Computed values

1. schafarzikite-type zinc antimonite, Sn$_{\mathrm{Sb}}$ defect, 1 in 8: RPBE maximum spin magnetic moment on a single atom 0.414 μB
2. PbBiFeZrO$_6$ [Imm2]: mBJ maximum spin magnetic moment on a single atom 4.073 μB
3. chromium monosilicide [P6$_3$/mmc], (11$\bar{2}$0)-oriented surface, 4.2 Å film: PBE maximum spin magnetic moment on a single atom 2.090 μB
4. Mo$_3$IrO$_8$ [R$\bar{3}$]: HSE03 maximum spin magnetic moment on a single atom 1.101 μB